Simulation summary

When the (11-21) TaGe2 surface in P6222, hexagonal is calculated with RPBE (remark: on (11−21), nearest to Ge and Ta), the RPBE dissociative adsorption energy of N2 (adjacent fragments) is -0.84 eV. When Li3Au in Fm-3m is calculated with r2SCAN, the formation energy is -0.4 eV per atom. We ran r2SCAN on AlGaMo in P3212, trigonal and found that its ρ is 7.09 g/cm³, its energy above the lowest-energy combination of other phases is 124 meV per atom, its E_coh is 4.17 eV per atom and its N(E_F) is 0.41 per eV per atom. We ran r2SCAN on PaNdO4 in I41/amd, tetragonal (remark: 4f moments left out) and found that its magnetization M is 0.0 μ_B/atom. We ran RPBE on the (111) Rh3Ru surface in Pm-3m, cubic and found that its DFT (RPBE) adsorption energy for N* is -0.38 eV, its DFT (RPBE) adsorption energy for O* is 0.26 eV and its RPBE adsorption energy difference E_ads(N) − E_ads(O) is -0.64 eV. When BiSc4IrSb4I30 in P1 is calculated with r²SCAN+D3, the ρ is 5.05 g/cm³ and the energy above the lowest-energy combination of other phases is 10 meV per atom. When Zr2KSe4 in Pnma, orthorhombic is calculated with r²SCAN+rVV10, the ρ is 5.13 g/cm³, the energy above the lowest-energy combination of other phases is 37 meV per atom, the E_coh is 4.98 eV per atom and the N(E_F) is 0.52 per eV per atom. When the (310) Al2GaN3 surface in Cmc21, orthorhombic is calculated with r2SCAN, the specific surface energy is 2.2 J/m². When PdNbTe5 in Cmcm, orthorhombic is calculated with r²SCAN+rVV10, the B_0 is 35 GPa. When SnGeO4 in I41md is calculated with r2SCAN, the modulus of rigidity (G) is 107 GPa and the Young's modulus of elasticity is 277 GPa. When GaAuTe2 in Pmc21, orthorhombic is calculated with HSE06, the calculated energy gap is 0.0 eV. We ran r²SCAN+rVV10 on ScBi2O4I in P4/mmm, tetragonal and found that its ρ is 7.88 g/cm³, its energy above the lowest-energy combination of other phases is 46 meV per atom and its E_coh is 4.81 eV per atom. When Ba6Cm2Mo3O18 in P-1 is calculated with r²SCAN+U, the ρ is 6.90 g/cm³ and the energy above the lowest-energy combination of other phases is 31 meV per atom. When InVTe2O8 in P21/c is calculated with r²SCAN+rVV10, the electron polaron level below the CBM is 1.70 eV and the self-trapping energy E_ST for electrons is 0.72 eV. We ran r2SCAN on Zn9Pd9Si2 in P4/mmm, tetragonal and found that its atomic volume is 14 Å³ per atom. We ran r2SCAN on InBiLa2O7 in Imma, orthorhombic and found that its atomic volume is 15 Å³ per atom. When Ru4ScP2 in P42/mnm, tetragonal is calculated with r2SCAN, the formation energy is -0.7 eV per atom. We ran HSE06 on ordered BSe0.5S0.5 in Cm, monoclinic and found that its atomic volume is 18 Å³ per atom. When AgAsO2F2 in Cmmm, orthorhombic is calculated with r2SCAN, the formation energy is -1.4 eV per atom. We ran rev-vdW-DF2 on SrH2S4 in P21, monoclinic and found that its formation energy is -0.7 eV per atom. When Ca2MgCo2Si2 in I4/mmm is calculated with r²SCAN+rVV10, the ρ is 3.50 g/cm³, the energy above the lowest-energy combination of other phases is 9 meV per atom, the E_coh is 4.12 eV per atom and the N(E_F) is 0.48 per eV per atom. We ran r2SCAN on Ti5N6 in C2/m, monoclinic and found that its calculated energy gap is 0.0 eV. We ran HSE06 on AgSb2O6 in Imma and found that its calculated energy gap is 0.5 eV. We ran r2SCAN on TaW2N3 in P3121 and found that its modulus of rigidity (G) is 215 GPa and its Young's modulus of elasticity is 532 GPa. We ran r²SCAN+U on V7ZnO17 in P-1, triclinic and found that its calculated energy gap is 1.4 eV. We ran r2SCAN on Ta10Nb5HgBi2 in P4/mmm and found that its magnetization M is 0.0 μ_B/atom. When ordered Mg0.5Zn0.5As in Pca21, orthorhombic is calculated with r²SCAN+rVV10, the modulus of rigidity (G) is 32 GPa and the Young's modulus of elasticity is 82 GPa. When the (0001) Hf9In4N6 surface in P-6m2, hexagonal is calculated with r2SCAN, the WF is 4.0 eV. We ran r2SCAN on SnCa4Se2S3 in R-3m, rhombohedral and found that its calculated energy gap is 1.7 eV. We ran r2SCAN on CaCo2Si2 in I4/mmm and found that its modulus of rigidity (G) is 91 GPa and its Young's modulus of elasticity is 217 GPa. We ran r²SCAN+rVV10 on the (311) spinel Sn2GeN4 surface and found that its WF is 6.2 eV. We ran derived from a search for surface states (r²SCAN) on CaScAl3O7 in P21/c and found that its bulk bandgap retention at the surface with a semilocal functional is 89 %.